Calculated properties

[DFT (r2SCAN)] rock-salt GaTe, In_Ga, 1 of 27 replaced (remark: doubtful): DOS within ~0.4 eV of E_F = 0.456 states/eV per atom
[DFT (r2SCAN)] PdIr2Si2 (C2/m, no. 12): a-axis length = 6.977 Å, b lattice parameter = 4.040 Å, c = 5.124 Å, mass density = 12.58 g cm⁻³, average nearest-neighbour interatomic distance = 2.427 Å, average bond length from Pd to its 6 closest atoms = 2.569 Å